DFT results

According to DFT (r2SCAN), the Sc-Ag-Sn compound ScAgSn (space group F4̄3m) has an E_form of -0.48 eV/atom.
At the r2SCAN+rVV10 level, ScNbOSe₃ (space group P1̄) (remark: the magnetic order is undecided) shows a magnetic moment of 0.15 Bohr magnetons per atom.
According to r2SCAN+rVV10, nickel iron aluminum sulfide (NiFeAl₂S₅) (space group Cm) has a mean atomic volume of 16.8 Å^3/atom.
According to r2SCAN+rVV10, scandium tungsten telluride (Sc₂WTe₅) (space group P1̄) has an E_form of -0.90 eV/atom.
At the DFT (r2SCAN) level, strontium iron sulfide (SrFe₂S₄) (space group I422) shows an E_form of -1.12 eV/atom.
According to hybrid DFT (HSE06), AlSbF₈ (space group C2/c) has a calculated VBM–CBM gap of 7.15 eV.
According to r2SCAN+rVV10, the La-Pd-Ag-Bi compound La₂PdAg₂Bi₄ (space group P4mm) has a mean atomic volume of 26.7 Å^3/atom.
At the DFT (r2SCAN) level, HfNbSi2 (space group I4/mmm) shows an E_form of -0.53 eV/atom.
At the hybrid DFT (HSE06) level, Ba2CrMn2P2O2 (space group I-4m2) shows a calculated VBM–CBM gap of 0.00 eV.
At the DFT (r2SCAN) level, copper hafnium oxide (Cu₄HfO₄) (space group P3̄m1) shows an E_form of -1.30 eV/atom.
According to DFT (r2SCAN), a (0001)-oriented surface of Mo-Ru compound MoRu₃ (space group P6₃/mmc) has a surface energy σ of 2.54 J/m².
According to DFT (r2SCAN), strontium platinum telluride (Sr₃PtTe₄) (space group R3̄m) has a ρ of 6.11 g/cm³, a decomposition energy ΔEd (compound minus competing phases) of 276 meV/atom, a cohesive energy of 3.87 eV/atom and a DOS at EF of 0.23 per eV per atom.